{"compound": "zinc-blende cadmium(II) telluride", "system": "pair made of interstitial H and a Te vacancy, charge -1, atom: Te with 4 Cd at 2.82 to 3.25 Å, 4.3 Å from the defect", "method": "r2SCAN ΔSCF", "remark": "such values missed their lab check, which had only other elements", "core-level Te 3d binding-energy shift (relative to the perfect crystal) [eV]": -0.35, "initial-state part of the Te 3d shift (relative to the perfect crystal) [eV]": -0.30, "final-state (screening) part of the Te 3d shift (relative to the perfect crystal) [eV]": -0.05}